{"formula": "clean TiN(100) surface", "case": "reaction [C4H4N]* + Mo(CO)6 → [C4H4N]Mo(CO)5* + CO at a full inhibitor layer of pyrrole (bound by pyrrole → C4H4N* + ½ H2; 3.9 per nm²), less one molecule per cell,, 10 Pa gas pressure, 1.78 nm² cell", "xc": "transition-state theory on optB88-vdW//r2SCAN+rVV10", "remark": "not checked against measurements; from a constrained structure, not a true saddle; with estimated vibrations", "log10 of the site-normalised net rate (s⁻¹) at 150 °C, parallel reactions not considered": -8.1}
{"formula": "hydroxylated monoclinic HfO2(-111) slab with a terminal OH density of 2.3 nm⁻² and a bridging OH density of 2.3 nm⁻²", "case": "reaction O-[C3H9Si]* + MoO2Cl2 → O-MoO2Cl* + [C3H9Si]Cl at a full inhibitor layer of (dimethylamino)trimethylsilane (bound by SiMe3(NMe2) + H* → SiC3H9* + C2H7N; 3.1 per nm²), 10 Pa gas pressure, 1.31 nm² cell", "xc": "transition-state theory on HSE06-D3(BJ)//r2SCAN+rVV10", "remark": "not checked against measurements; an unconfirmed saddle; with estimated vibrations", "log10 of the site-normalised net rate (s⁻¹) at 250 °C, parallel reactions not considered": -5.9, "log10 of the site-normalised net rate (s⁻¹) at 400 °C, parallel reactions not considered": -5.0, "log10 of the site-normalised net rate (s⁻¹) at 550 °C, parallel reactions not considered": -4.3}
{"formula": "a-SiO2 (4.1 OH/nm²)", "case": "reaction O-H* + Ru(EtCp)2 → O-Ru(EtCp)* + EtCpH (Ru(EtCp)2 = bis(ethylcyclopentadienyl)ruthenium) at a full inhibitor layer of (dimethylamino)dimethyl(octyl)silane (bound by SiMe2(nOct)(NMe2) + H* → SiC10H23* + C2H7N; 2.8 per nm²), 10 Pa gas pressure, 1.45 nm² cell", "xc": "transition-state theory on ωB97M-V//r2SCAN+rVV10", "remark": "not checked against measurements; from a constrained structure, not a true saddle; one patch of a glass that a learned potential made; the final products' energy is unknown; the slab has a lower form; with estimated vibrations", "log10 of the site-normalised net rate (s⁻¹) at 150 °C, parallel reactions not considered": -81.8, "log10 of the site-normalised net rate (s⁻¹) at 250 °C, parallel reactions not considered": -66.7, "log10 of the site-normalised net rate (s⁻¹) at 350 °C, parallel reactions not considered": -56.5}
{"formula": "bare tungsten(110)", "case": "reaction W(CO)6 → W(CO)5* + CO* at a full inhibitor layer of butanethiol (bound by BuSH → C4H9S* + ½ H2; 6.1 per nm²), 10 Pa gas pressure, 1.48 nm² cell", "xc": "transition-state theory on r2SCAN+rVV10", "remark": "not checked against measurements; from a constrained structure, not a true saddle; other bonds change too; the final products' energy is unknown; the inhibitors move aside, over an unknown barrier; the top may be a constrained point on the way into the layer; with estimated vibrations", "log10 of the site-normalised net rate (s⁻¹) at 150 °C, parallel reactions not considered": -63.0, "log10 of the site-normalised net rate (s⁻¹) at 250 °C, parallel reactions not considered": -51.6, "log10 of the site-normalised net rate (s⁻¹) at 350 °C, parallel reactions not considered": -43.9}
{"formula": "bare Cu(111)", "case": "reaction Hf(OiPr)4 → Hf(OiPr)3* + OiPr* (Hf(OiPr)4 = tetraisopropoxohafnium) at a full inhibitor layer of acetic acid (bound by AcOH → C2H3O2* + ½ H2; 6.7 per nm²), less one molecule per cell,, 1.48 nm² cell, gas at 10 Pa", "xc": "transition-state theory on optB88-vdW//r2SCAN+rVV10", "remark": "not checked against measurements; the inhibitors move aside, over an unknown barrier; the product can fall back, so it assumes a further step that takes 1 s; with estimated vibrations", "log10 of the site-normalised net rate (s⁻¹) at 150 °C, parallel reactions not considered": -14.6, "log10 of the site-normalised net rate (s⁻¹) at 250 °C, parallel reactions not considered": -14.8, "log10 of the site-normalised net rate (s⁻¹) at 350 °C, parallel reactions not considered": -14.9}
{"formula": "uncovered cubic TaN(100) in a distorted form", "case": "reaction Mo(C6H6)2 → Mo(C6H6)* + C6H6*, 10 Pa gas pressure, 1.54 nm² cell", "xc": "transition-state theory on rev-vdW-DF2//r2SCAN+rVV10", "remark": "this method missed its lab check on sticking probabilities; a lower, reacted state exists; a structure isn't fully relaxed; crowded by its periodic images; from a constrained structure, not a true saddle; its electronic state is in doubt; the ideal slab's distortion is peculiar to this cell; with estimated vibrations", "log10 of the site-normalised net rate (s⁻¹) at 150 °C, parallel reactions not considered": 4.2, "log10 of the site-normalised net rate (s⁻¹) at 250 °C, parallel reactions not considered": 4.2, "log10 of the site-normalised net rate (s⁻¹) at 350 °C, parallel reactions not considered": 4.1, "log10 of the site-normalised net rate (s⁻¹) at 450 °C, parallel reactions not considered": 4.0}
{"formula": "bare molybdenum(110)", "case": "reaction C6H5* + H2 → C6H6 + H* at a full inhibitor layer of C6H6 (bound by C6H6 → C6H5* + ½ H2; 2.6 per nm²), 10 Pa gas pressure, 1.54 nm² cell", "xc": "transition-state theory on optB88-vdW//r2SCAN+rVV10", "remark": "r2SCAN+rVV10 missed its lab check on layers' densities and losses; a lower path may exist; the loss may only thin the layer", "log10 of the site-normalised net rate (s⁻¹) at 150 °C, parallel reactions not considered": -5.4, "log10 of the site-normalised net rate (s⁻¹) at 250 °C, parallel reactions not considered": -3.0, "log10 of the site-normalised net rate (s⁻¹) at 350 °C, parallel reactions not considered": -1.7, "log10 of the site-normalised net rate (s⁻¹) at 450 °C, parallel reactions not considered": -0.8}
{"formula": "bare Ru(0001)", "case": "reaction Rh(acac)3 → C15H20O6Rh* + H* (by C-H scission; Rh(acac)3 = tris(acetylacetonato)rhodium) at a full inhibitor layer of aniline (bound by aniline → C6H6N* + ½ H2; 1.9 per nm²), 1.57 nm² cell, gas at 10 Pa", "xc": "transition-state theory on r2SCAN+rVV10", "remark": "not checked against measurements; assumes that the H is carried off; with estimated vibrations", "log10 of the site-normalised net rate (s⁻¹) at 150 °C, parallel reactions not considered": 2.1, "log10 of the site-normalised net rate (s⁻¹) at 250 °C, parallel reactions not considered": 0.6, "log10 of the site-normalised net rate (s⁻¹) at 350 °C, parallel reactions not considered": -0.4}